With LAK + Landauer transport, we obtain for the bcc Mo Σ9 (221)[1-10] symmetrical tilt grain boundary containing S (substituting for Mo, 3.36 solute atoms per nm²) (remark: the same calculation in r2SCAN missed its lab check on pure metals' clean boundaries; may not be converged) an increase in resistance-area product over the clean boundary of 0.233 fΩ m², an areal resistance of 1.18 fΩ m², a mean probability of electron backscattering at the interface of 57.5 % and a Landauer G/A of 0.4885 ×10¹⁵ S/m².
With PBEsol + Landauer transport, we obtain for Mo at the Σ = 9 (221)[1-10] symmetric tilt grain boundary in fcc Cu (substituting for Cu, 5.21 solute atoms per nm²) (remark: the same calculation in r2SCAN missed its lab check on pure metals' clean boundaries; the solute changed the boundary's structure; may not be converged) an increase in resistance-area product over the clean boundary of 0.719 fΩ m², an areal resistance of 0.965 fΩ m², a mean probability of electron backscattering at the interface of 52.4 % and a Landauer G/A of 0.5429 ×10¹⁵ S/m².
Calculations on Si at the Σ7 (321)[-111] symmetric tilt grain boundary in fcc Rh (substituting for Rh, 3.7 solute atoms per nm²) with r²SCAN + Landauer transport (remark: this method missed its lab check on pure metals' clean boundaries; the solute changed the boundary's structure; may not be converged) yield an increase in resistance-area product over the clean boundary of -0.051 fΩ m², an areal resistance of 0.452 fΩ m², a mean probability of electron backscattering at the interface of 51.1 % and a Landauer G/A of 1.130 ×10¹⁵ S/m².
With PBEsol + Landauer transport, we obtain for the Si-doped (11-21)[1-100] symmetric tilt grain boundary in hcp Ru (substituting for Ru, 2.39 solute atoms per nm²) (remark: the same calculation in r2SCAN missed its lab check on pure metals' clean boundaries; the solute changed the boundary's structure; may not be converged) an increase in resistance-area product over the clean boundary of 0.151 fΩ m², an areal resistance of 0.548 fΩ m², a mean probability of electron backscattering at the interface of 46.1 % and a Landauer G/A of 0.8410 ×10¹⁵ S/m².